DFT results

| formula | space group | system | theory | remark | net spin moment of the cell [μB] | largest spin moment on one atom [μB] |
|---|---|---|---|---|---|---|
| chalcopyrite AgInS2 | I-42d | Ir substituting for Ag, 1 in 8 | PBEsol | doubtful: the moment doesn't fit the electron count, so bands are partly filled on this k-mesh | 1.111 | 0.466 |
| alpha-cristobalite SiO2 | P41212 | Nb substituting for Si, 12.5% Nb | r2SCAN | - | 1 | 0.426 |